Br2Cl4PtTl2 [I4/mmm]; r²SCAN; average volume per atom: 28 Å³/atom